First-principles data

According to r2SCAN ΔSCF on HSE06 geometries, an Al atom (bonded to 5 O at 1.81 to 2.11 Å; 2.0 Å from the defect's centre; 2.5 Å into the amorphous Al2O3 from the interface) at an O vacancy (charge 0; 1.9 Å into the amorphous Al2O3 from the interface) in a stack of amorphous Al2O3 on amorphous InGa3Zn2O8 (remark: atoms' shifts narrowly missed their lab check; one small model of the interface; the frozen core made Al's shifts 12% off in test molecules) has an Al 2p binding energy shift relative to the average inside the defect-free amorphous Al2O3 of 0.75 eV.
According to r2SCAN ΔSCF on HSE06 geometries, an Al atom (bonded to 4 N at 1.89 to 1.92 Å; 3.7 Å from the defect's centre; 4.1 Å into the Al0.25Ga0.75N from the interface at the N face (000-1) of Al0.25Ga0.75N) at interstitial H (charge +1; 5.4 Å into the Al0.25Ga0.75N from the interface at the N face (000-1) of Al0.25Ga0.75N) in a stack of Al2O3 on (0001) Al0.25Ga0.75N (remark: atoms' shifts narrowly missed their lab check; one small model of the interface; the glass has partly ordered; the frozen core made Al's shifts 12% off in test molecules) has an Al 2p core-level shift relative to the same atom in the defect-free structure of 0.40 eV.